At the GGA-PBE level, orthorhombic Co₂Fe₃Ni (Cmmm) shows a net magnetization of 2.05 μB per atom. At the vdW-DF level, Sn5ZnO6 (Pmm2) shows a direction-averaged hole mass mh (harmonic mean) of 1.002 mₑ.